According to scalar-relativistic r2SCAN, an isolated pair of neutral Cd and Ba atoms (lowest electronic state found, the interaction energy over the bare nuclei's repulsion) (remark: not checked against measurements) has a Coulomb screening factor for atoms 1.4 Å apart of 0.00206, a Coulomb screening factor for atoms 1.5 Å apart of 0.00153, a Coulomb screening factor for atoms 1.6 Å apart of 0.00115, a Coulomb screening factor for atoms 1.8 Å apart of 0.000654, a Coulomb screening factor for atoms 2 Å apart of 0.000378 and a Coulomb screening factor for atoms 2.2 Å apart of 0.000220.
At the scalar-relativistic r2SCAN level, an isolated pair of neutral Kr and La atoms (lowest electronic state found, the interaction energy over the bare nuclei's repulsion) (remark: not checked against measurements) shows a Coulomb screening factor for atoms 0.35 Å apart of 0.0939, a Coulomb screening factor for atoms 0.4 Å apart of 0.0734, a Coulomb screening factor for atoms 0.45 Å apart of 0.0586, a Coulomb screening factor for atoms 0.5 Å apart of 0.0480, a Coulomb screening factor for atoms 0.6 Å apart of 0.0334 and a Coulomb screening factor for atoms 0.7 Å apart of 0.0231.
According to scalar-relativistic r2SCAN, a single gas-phase pair of neutral He and Sc atoms (interaction energy as a fraction of the bare internuclear repulsion, lowest state identified) (remark: not checked against measurements) has a Coulomb screening factor for atoms 0.25 Å apart of 0.289, a Coulomb screening factor for atoms 0.3 Å apart of 0.238, a Coulomb screening factor for atoms 0.35 Å apart of 0.194, a Coulomb screening factor for atoms 0.4 Å apart of 0.159, a Coulomb screening factor for atoms 0.45 Å apart of 0.131 and a Coulomb screening factor for atoms 0.5 Å apart of 0.109.
At the scalar-relativistic r2SCAN level, the isolated neutral S–S diatomic system (interaction energy as a fraction of the bare internuclear repulsion, lowest state identified) (remark: not checked against measurements) shows a Coulomb screening factor for atoms 0.45 Å apart of 0.107, a Coulomb screening factor for atoms 0.5 Å apart of 0.0877, a Coulomb screening factor for atoms 0.6 Å apart of 0.0619, a Coulomb screening factor for atoms 0.7 Å apart of 0.0459, a Coulomb screening factor for atoms 0.8 Å apart of 0.0351 and a Coulomb screening factor for atoms 0.9 Å apart of 0.0264.
According to scalar-relativistic r2SCAN, an isolated pair of neutral He and Ta atoms (lowest electronic state found, the interaction energy over the bare nuclei's repulsion) (remark: not checked against measurements; lacks spin-orbit coupling, which matters here) has a Coulomb screening factor for atoms 2 Å apart of 0.000407, a Coulomb screening factor for atoms 2.2 Å apart of 0.000324, a Coulomb screening factor for atoms 2.4 Å apart of 0.000262, a Coulomb screening factor for atoms 2.6 Å apart of 0.000206, a Coulomb screening factor for atoms 2.8 Å apart of 0.000158 and a Coulomb screening factor for atoms 3 Å apart of 0.000119.
According to scalar-relativistic r2SCAN, an isolated pair of neutral Br and Pb atoms (lowest electronic state found, the interaction energy over the bare nuclei's repulsion) (remark: not checked against measurements) has a Coulomb screening factor for atoms 0.35 Å apart of 0.0832, a Coulomb screening factor for atoms 0.4 Å apart of 0.0657, a Coulomb screening factor for atoms 0.45 Å apart of 0.0522, a Coulomb screening factor for atoms 0.5 Å apart of 0.0413, a Coulomb screening factor for atoms 0.6 Å apart of 0.0268 and a Coulomb screening factor for atoms 0.7 Å apart of 0.0183.
At the scalar-relativistic r2SCAN level, a single gas-phase pair of neutral Se and Y atoms (interaction energy as a fraction of the bare internuclear repulsion, lowest state identified) (remark: not checked against measurements) shows a Coulomb screening factor for atoms 0.3 Å apart of 0.133, a Coulomb screening factor for atoms 0.35 Å apart of 0.105, a Coulomb screening factor for atoms 0.4 Å apart of 0.0826, a Coulomb screening factor for atoms 0.45 Å apart of 0.0668, a Coulomb screening factor for atoms 0.5 Å apart of 0.0552 and a Coulomb screening factor for atoms 0.6 Å apart of 0.0356.
According to scalar-relativistic r2SCAN, an isolated pair of neutral B and Ne atoms (lowest electronic state found, the interaction energy over the bare nuclei's repulsion) (remark: not checked against measurements) has a Coulomb screening factor for atoms 2 Å apart of 0.00112, a Coulomb screening factor for atoms 2.2 Å apart of 0.000606, a Coulomb screening factor for atoms 2.4 Å apart of 0.000296 and a Coulomb screening factor for atoms 2.6 Å apart of 0.000124.